Computed values

According to SevenNet-l3i5 (machine-learned potential), Mn3Fe3Co2Ni2 [P4mm] has a Hill shear modulus of 89.36 GPa, an E_VRH of 234.1 GPa, an elastic constant C11 of 386.7 GPa, an elastic constant C12 of 25.40 GPa, an elastic constant C13 of 184.6 GPa and an elastic constant C33 of 301.3 GPa.

According to PET-OMat-S (machine-learned potential), monoclinic AuAg2Sn4 [C2/m, monoclinic] has a Hill shear modulus of 10.79 GPa, an E_VRH of 30.42 GPa, a ν (Hill average) of 0.410, a vL (polycrystal) of 2.853 km s⁻¹, a polycrystalline transverse sound velocity of 1.113 km s⁻¹ and a Debye characteristic temperature from elastic data of 129.9 K.